Computed values

free-standing (111) slab of polar orthorhombic (Pca21) Hf0.5Zr0.5O2 with 5 cation layers, polar axis along c, alternating Hf and Zr planes, 4 HF adsorbed per 45 Å² surface cell on each side / r2SCAN+rVV10 (remark: not checked against measurements) / effective coordination number in cation layer 1 (counted from the polarization's positive face): 6.5 / effective coordination number in cation layer 2 (counted from the polarization's positive face): 6.6 / effective coordination number in cation layer 3 (counted from the polarization's positive face): 6.6 / effective coordination number in cation layer 4 (counted from the polarization's positive face): 6.6 / effective coordination number in cation layer 5 (counted from the polarization's positive face): 6.6
a free-standing (011) film of 8 cation layers cut from polar orthorhombic (Pca21) ZrO2, polar axis c, with 1 × (F⁻ added on the positive face and O replaced by F on the negative face) per 38 Å² cell / r2SCAN+rVV10 (remark: not checked against measurements) / effective coordination number in cation layer 1 (counted from the polarization's positive face): 5.5 / effective coordination number in cation layer 2 (counted from the polarization's positive face): 6.5 / effective coordination number in cation layer 3 (counted from the polarization's positive face): 6.8 / effective coordination number in cation layer 4 (counted from the polarization's positive face): 6.7 / effective coordination number in cation layer 5 (counted from the polarization's positive face): 6.7 / effective coordination number in cation layer 6 (counted from the polarization's positive face): 6.6
a free-standing (011) film of 5 cation layers cut from polar orthorhombic (Pmn21) HfO2, indexed on a 3.4 × 5.1 × 3.8 Å cell, with 4 H2O taken up on each face per 43 Å² cell, faces named by its polarization as cut / r2SCAN+rVV10 (remark: not checked against measurements; the film left that phase as it relaxed, and what it became depends on the search) / effective coordination number in cation layer 1 (counted from the polarization's positive face): 6.7 / effective coordination number in cation layer 2 (counted from the polarization's positive face): 6.7 / effective coordination number in cation layer 3 (counted from the polarization's positive face): 6.7 / effective coordination number in cation layer 4 (counted from the polarization's positive face): 6.7 / effective coordination number in cation layer 5 (counted from the polarization's positive face): 6.6